{"compound": "Ni3Pd2CuSn2", "space_group": "Pm", "method": "r²SCAN", "electronic density of states near the Fermi level (within about 0.2 eV) [states/eV per atom]": 0.503}
{"compound": "FeAlSn", "space_group": "I4mm", "system": "on the lattice of FeAlGe", "method": "r²SCAN", "elastic tensor component C13 [GPa]": 222.4, "elastic tensor component C33 [GPa]": 449.6, "elastic tensor component C44 [GPa]": 159.8, "maximum local spin moment [μB]": 1.212, "polycrystalline Poisson's ratio ν (Hill average)": 0.318, "aggregate compressional wave velocity VP [km/s]": 6.950}
{"compound": "IrCuZnGa", "space_group": "I-4m2", "system": "+2.4% biaxial strain in the (001) plane, other dimensions held", "method": "PBEsol", "electronic density of states near the Fermi level (within about 0.2 eV) [states/eV per atom]": 0.334, "mean Fermi velocity ⟨vF⟩ [10⁵ m/s]": 6.981, "E(ε) − E(0) [meV per atom]": 16.73, "mean in-plane stress (negative in compression) [GPa]": 8.246}
{"compound": "Sn₅SiGe₆", "space_group": "P3m1, #156", "method": "PET-OMAD-S (machine-learned potential)", "K0 [GPa]": 52}
{"compound": "CO2", "space_group": "P42/mnm", "system": "at 2 GPa", "experiment": "CO2 (solid, Pa-3) at ambient pressure: refractive index = 1.41 (at 589 nm)", "method": "rev-vdW-DF2", "photon energy at which the absorption coefficient reaches 10 μm⁻¹ [eV]": 7.509, "reflectivity R(λ = 589 nm) [%]": 6.251, "optical constant n at 589 nm": 1.667, "589 nm extinction coefficient": 0.000, "optical constant n at 193 nm": 2.063, "193 nm extinction coefficient": 0.000}
{"compound": "WPt₃", "space_group": "P6₃/mmc, #194", "method": "PBEsol", "electronic density of states near the Fermi level (within about 0.2 eV) [states/eV per atom]": 0.578}
{"compound": "GaSiP", "space_group": "R3m", "method": "optB88-vdW", "volume [Å^3/atom]": 20.8}
{"compound": "LiLa₂AgO₂S₂", "space_group": "P4̄m2, #115", "method": "RPA@r2SCAN", "formation enthalpy [eV atom⁻¹]": -2.45}
{"compound": "C₁₀H₉BrClNO₂", "space_group": "P2₁, #4", "method": "r2SCANh", "theoretical band-gap energy [eV]": 4.92}
{"compound": "BaZnBiH", "space_group": "P3m1, #156", "method": "HSE06", "theoretical band-gap energy [eV]": 1.14}
{"compound": "La2Y3LuO9", "space_group": "P3m1", "system": "-3.6% uniaxial strain along [0001]", "method": "HSE06@PBE", "theoretical direct gap Eg,dir [eV]": 5.613}
{"compound": "C₈H₄N₂", "space_group": "P2₁/c, #14", "method": "r²SCAN", "theoretical direct gap Eg,dir [eV]": 3.604}
{"compound": "Li₄CdP₂", "space_group": "R3̄m, #166", "method": "MACE-MPA-0 (machine-learned potential)", "formation enthalpy [eV atom⁻¹]": -0.54}
{"compound": "InScN2", "space_group": "Pmc21", "method": "PET-OMAD-S (machine-learned potential)", "formation enthalpy [eV atom⁻¹]": -0.89}
{"compound": "Ti2NbPt", "space_group": "Ama2", "method": "MACE-MPA-0 (machine-learned potential)", "K0 [GPa]": 195}
{"compound": "CoAgRu₆", "space_group": "P2/m, #10", "method": "r²SCAN", "remark": "doubtful", "formation enthalpy [eV atom⁻¹]": 0.28}
{"compound": "MnCuGa₂", "space_group": "P4/mmm, #123", "method": "MS2", "volume [Å^3/atom]": 13.1}
{"compound": "YSiO", "space_group": "R-3m", "method": "LDA", "formation enthalpy [eV atom⁻¹]": -2.43}
{"compound": "PtAu₄Mg₄", "space_group": "I4/mmm, #139", "system": "at the lattice parameters of PtAu₄Ag₄", "method": "r²SCAN", "average nearest-neighbor distance ⟨dNN⟩ [angstrom]": 2.816, "mean distance d_avg of the 12 nearest atoms from the Mg site [angstrom]": 2.886}
{"compound": "Pt₅PbGe", "space_group": "P4/mmm, #123", "method": "MACE-MPA-0 (machine-learned potential)", "volume [Å^3/atom]": 17.2}
{"compound": "SrScNi₂Ga₂", "space_group": "P3̄m1, #164", "method": "rev-vdW-DF2", "formation enthalpy [eV atom⁻¹]": -0.54}
{"compound": "Fe₂Co", "space_group": "P3̄m1, #164", "method": "MEAM (force field)", "volume [Å^3/atom]": 11.6}
{"compound": "Rb₄CsI₅", "space_group": "Immm, #71", "method": "PBEsol", "volume [Å^3/atom]": 50.1}
{"compound": "ZrV2N", "space_group": "P4/nmm", "method": "PET-OMat-S (machine-learned potential)", "Voigt–Reuss–Hill shear modulus [GPa]": 75.02, "isotropic Young's modulus in the Voigt–Reuss–Hill (VRH) scheme [GPa]": 199.1, "elastic tensor component C11 [GPa]": 313.7, "elastic tensor component C12 [GPa]": 152.4, "elastic tensor component C13 [GPa]": 121.9, "elastic tensor component C33 [GPa]": 307.2}